formula  symmetry  system  theory  remark  result
bare, unpassivated (001) surface of the monoclinic polymorph of HfO$_2$  -  C atom (bonded to O and 2 C, and to O of the surface) of intact adsorbed acetylacetone (enol), surface coverage 0.95 nm⁻²  PBEsol ΔSCF on r2SCAN+rVV10 geometries  its lab check passed, but had no case like this; the surface is metastable, as it has a lower form; at best metastable, as a reacted form is lower; a bond of the surface opens  core-level C 1s binding energy (from the vacuum level of the adsorbate-free surface, calibrated to one measured line) 293.58 eV
zinc-blende ZnTe  -  $\mathrm{W_{Zn}}$ defect  r2SCAN+rVV10  the spin is unsure  unpaired electrons (charge +2) 2; unpaired electrons (charge -1) 1; unpaired electrons (charge -2) 0.0; local moment on the W atom (charge +2, in its PAW sphere) 1.67 μB; local moment on the W atom (charge -1, in its PAW sphere) 0.84 μB
InGaZnO4  P2/m  N on O's site next to a vacancy of O, Ga and Zn ordered in rows, charge +1, on the O site with 2 Ga at 1.88 to 2.15 Å and 2 Zn at 1.97 Å, atom: Ga with 3 O at 1.89 Å and 1 N at 1.90 Å, 1.9 Å from the defect  r2SCAN ΔSCF  such values missed their lab check, which had only other elements  core-level Ga 2p binding-energy shift (relative to the perfect crystal) 0.38 eV; initial-state part of the Ga 2p shift (relative to the perfect crystal) 0.61 eV; final-state (screening) part of the Ga 2p shift (relative to the perfect crystal) -0.23 eV
In-doped 4H-SiC (P6₃mc, 3.0×10²¹ cm⁻³, 6.25% of Si sites substituted)  -  neutral impurity under periodic boundary conditions, hexagonal-layer site surrounded by 4 C, site-symmetry group 3m, cell held at the undoped r2SCAN lattice, without spin-orbit coupling  LAK on r2SCAN geometries  not checked against measurements; another form is close in energy, and other methods may prefer it; its carriers are neither clearly free nor bound  shift of the conduction band edge on doping (aligned at the host's cores) 0.187 eV; spectral weight kept by the conduction band edge 92 %; share of the conduction band edge on In 4.2 %; spin splitting of the conduction band edge (minority minus majority) 0.014 eV
a-InGaZnO (In:Ga:Zn = 2:1:1)  -  O atom (bonded to 2 In and 1 Zn; 3.31 Å from the defect) at an O vacancy holding two H (charge 0; as two H on metals; the missing O was bonded to 1 In, 1 Ga and 2 Zn; nearest metals In at 1.9 Å, Ga at 2.0 Å, Zn at 2.1 Å, Zn at 2.2 Å and Zn at 3.6 Å)  r²SCAN  such values missed their lab check; a learned potential made the glass  quadrupole coupling C_Q of ¹⁷O 4.44 MHz; field-gradient asymmetry η 0.14
the transition state of the gas-phase ligand exchange WOCl4 + Al(CH3)3 → WO(CH3)Cl3 + Al(CH3)2Cl  -  singlet path, step 1 of 2  ωB97X-D3(BJ)  -  magnitude of the imaginary frequency 54 cm-1; total Hirshfeld charge on the first reactant's atoms 0.14 e
(2×1)-reconstructed Si(100) carrying one H on every dimer atom  -  etch step (*O)(*Si)(*SiH)SiH + F2(g) → (*O)(*Si)SiHF + *SiHF (F2 breaking the Si-Si dimer bond; O inserted in one of its back bonds), simulation cell with a 1.18 nm² cross-section parallel to the surface  HSE06-D3(BJ)//r2SCAN+rVV10  not checked against measurements  reaction energy (from the separated reactants to the product) -8.19 eV; reaction energy (from the separated reactants to the product, at the best site found) -8.26 eV
L21 Ni$_2$ZnGe  -  -  TASK  not checked against measurements  product ρλ of resistivity and mean free path (constant mean free path) 7.18 ×10⁻¹⁶ Ω m²
uncovered (0001) face of ruthenium  -  surface Ru atom (bonded to 2 H and 9 Ru; level with the adsorbate-free surface's top heavy atom) beside reacted H2 (split into 2 × H (on Ru)), surface coverage 0.99 nm⁻²  RPBE ΔSCF on r2SCAN+rVV10 geometries  other products may be lower  core-level Ru 3d5/2 binding energy (from the Fermi level, calibrated to one measured line) 279.73 eV; core-level Ru 3d5/2 binding-energy shift (relative to the substrate's own line) -0.26 eV
bare CoSi2(111), ending in a Si-Co-Si trilayer  -  surface Si atom (bonded to 3 Co and Si, and to Cl and W of the adsorbate; 0.1 Å above the adsorbate-free surface's top heavy atom) beside reacted WCl5 (split into Cl2W (on Co and Si), 2 × Cl (on Si) and Cl (on Co and Si)), coverage 0.91 per nm²  r2SCAN ΔSCF on r2SCAN+rVV10 geometries  its lab check passed, but had no case like this; other products may be lower  core-level Si 2p3/2 binding energy (from the Fermi level, calibrated to one measured line) 99.60 eV; core-level Si 2p3/2 binding-energy shift (relative to the substrate's own line) 0.21 eV; initial-state part of the Si 2p3/2 shift (relative to the substrate's own line) 0.13 eV; final-state (screening) part of the Si 2p3/2 shift (relative to the substrate's own line) 0.08 eV
4H-SiC  P6$_3$mc, No. 186  $\mathrm{Cu_{C}}$ defect, 4H structure, k site of the C sublattice, charge state 0, 2S = 3, directional average  PBEsol (partly with r2SCAN force constants) + T-matrix and Boltzmann transport  the same calculation in r2SCAN missed its lab check; leaves out scattering by the defect's spin or reorientation; rough, as it's largely extrapolated to long waves; from a small supercell, whose images affect the defect strongly  lattice thermal conductivity at 300 K (1e21 defects/cm³) 58.4 W/(m K)
a-InGaZnO (In:Ga:Zn = 1:4:1)  -  O atom (bonded to 3 Ga at 1.80 to 1.93 Å), sample 2, generated by quenching, no defect introduced  r²SCAN  such values missed their lab check; a learned potential made the glass  quadrupole coupling C_Q of ¹⁷O 4.11 MHz; field-gradient asymmetry η 0.70
a-SiCN:H with 39 at.% H (modeled as Si$_{36}$N$_{22}$C$_{28}$H$_{54}$)  -  one H2 molecule, site of lowest insertion energy in one supercell, nearest atom of the unperturbed glass 2.2 Å from its center, tightest contact H–H 2.17 Å, thermal motion neglected  r2SCAN+rVV10  the glass is a bond-switching model  harmonic wavenumber of the guest with the glass held still (highest mode) 4320 cm-1; harmonic wavenumber of the guest with the glass held still (2nd highest mode) 370 cm-1; harmonic wavenumber of the guest with the glass held still (3rd highest mode) 260 cm-1; harmonic wavenumber of the guest with the glass held still (4th highest mode) 220 cm-1; harmonic wavenumber of the guest with the glass held still (5th highest mode) 180 cm-1; harmonic wavenumber of the guest with the glass held still (6th highest mode) 120 cm-1
CH$_3$CH$_2$CHC* → CH$_3$CHCHC* + H* on the Si-terminated tetragonal WSi$_2$(112) surface  -  -  RPBE//rev-vdW-DF2  not checked against measurements  reaction energy (each species adsorbed separately) -0.69 eV
aqueous cleavage of the Si-O bond of Si(OH)2-O in the ring Si(OH)2O(SiH2O)4 (a cluster model of SiO2) by F⁻  -  3 additional explicit water molecules, 1 M etchant, associative mechanism  B3LYP-D4/C-PCM  this method missed its lab check  Gibbs energy rise at 25 °C (between the two points that set ωB97M-V's barrier) 65.3 kJ/mol
an isolated pair of neutral Ne and I atoms  -  lowest electronic state found, relative to the separate atoms  scalar-relativistic CCSD(T)  not checked against measurements  interaction energy (1.1 Å apart) 57.96 eV; interaction energy (1.2 Å apart) 37.60 eV; interaction energy (1.3 Å apart) 25.08 eV; interaction energy (1.4 Å apart) 17.20 eV; interaction energy (1.5 Å apart) 12.06 eV; interaction energy (1.6 Å apart) 8.583 eV